Compound & Space group & System & Functional & Remark & Result \\
\hline
wurtzite AlN & - & $\mathrm{Zn_{Al}}$ defect, charge -1, atom: Al with 4 N at 1.84 to 1.91 Å, 3.1 Å from the defect & PBEsol ΔSCF on r2SCAN geometries & such values missed their lab check, which had only other elements & ΔE$_{B}$(Al 2p) relative to the perfect crystal -0.62 eV \\
cubic TiN & Fm$\bar{3}$m & isolated [100] nanowire with a diameter of 1.19 nm, made, longitudinal transport at 300 K, one 50-atom Ti$_{25}$N$_{25}$ unit per period & RPBE on rescaled r2SCAN geometries & not checked against measurements & ballistic-limit conductance (chemical potential shift Δμ = -0.2 eV) 14.6 G₀; ballistic-limit conductance (chemical potential shift Δμ = -0.1 eV) 15.2 G₀; ballistic-limit conductance (chemical potential shift Δμ = +0.1 eV) 15.3 G₀; ballistic-limit conductance (chemical potential shift Δμ = +0.2 eV) 14.1 G₀ \\
the first transition state in the aqueous cleavage of the W-O bond of WO2(OH)-OWO2OH (a cluster model of WO3) by NH3 & - & 3 further explicit waters, etchant at 1 mol/L, a path on which the metal first binds the new group; at this point: W-N forms and H transfer & B3LYP-D4/C-PCM & - & W–O_LG distance (LG: leaving group) 1.874 Å; absolute value of the imaginary frequency 207 cm^-1; d(W–N) of the forming bond 3.067 Å; angle between the incoming and leaving groups at the reaction center 76 ° \\
a-In–Ga–Zn–O with cation ratio In:Ga:Zn = 3:1:1 & - & O atom (bonded to 3 In and 1 Ga; 3.00 Å from the defect) at interstitial H (charge -1; as a hydroxyl; nearest metals In at 2.4 Å, In at 2.5 Å, In at 2.9 Å, Ga at 2.9 Å and Ga at 3.3 Å) & r2SCAN meta-GGA & not checked against measurements; a learned potential made the glass; metals trap two of the electrons, and in HSE06 such forms are almost never as stable as charge +1; without the cell's charged background, about 0.2 eV higher per unit of positive charge; with the core hole its sign may differ & O 1s binding energy shift in the initial-state approximation, relative to the O mean in the pristine film 0.93 eV; O 1s binding energy shift without final-state effects, relative to the same atom in the absence of the defect 0.06 eV \\
gaseous chd & - & name: 1,3-cyclohexadiene & B2GP-PLYP-D3(BJ)//ωB97X-D3(BJ) & - & vertical ionisation energy (VIE) 8.27 eV; first adiabatic ionization energy 8.00 eV \\
a single Mo adatom on Rh(111) with a quarter monolayer of C & - & - & DFT (PBEsol) & the added element's arrangement is assumed & closest C separation at the energetically most favourable adsorption site 1.93 Å; height above the topmost atom of the clean surface at the most stable adsorption site 1.00 Å; q$_{Bader}$ at the most stable adsorption site 1.05 e; magnitude of the adatom's Hirshfeld magnetic moment (spin only) at the lowest-energy site 0.26 μ_B \\
CHCHCH* → C$_{2}$H$_{2}$* + CH* on Mo(110) & - & - & rev-vdW-DF2 & not checked against measurements & reaction energy for separately adsorbed reactants and products -1.16 eV \\
fluorinated α-Al$_{2}$O$_{3}$(0001) with 10.2×10¹⁴ F/cm² & - & ligand transfer F* + Hhfac → hfac* + HF, which hands hfac to a top Al atom (originally bonded to 2 O and 2 F), surface area of 1.37 nm² per cell & rev-vdW-DF2//r2SCAN+rVV10 & not checked against measurements; the starting site has a lower form & adsorption energy before reaction (negative if bound) -1.02 eV; ΔE$_{r}$ from isolated reactants to desorbed products -0.46 eV; ΔE from separated reactants to adsorbed products, prior to desorption -0.54 eV; desorption energy (E$_{des}$) of the gas-phase product 0.08 eV \\